Computed values

Crystal & Space group & Method & Result \\
\hline
ScNi2P2 & Pnma & r2SCAN & volume 14.2 Å^3/atom \\
Cs8Co3MnW2Re2N14 & P1 & r2SCAN & maximum local magnetic moment 3.42 Bohr magnetons; saturation magnetization 0.00 T; energy of the lowest non-ferromagnetic order relative to the ferromagnetic state -94 meV per magnetic atom \\
Be$_2$BPN$_4$ & Pc & r2SCAN & bulk elastic modulus 267 GPa \\
In7Ga8Al16SbO48 & P2 & HSE06 & volume 11.7 Å^3/atom \\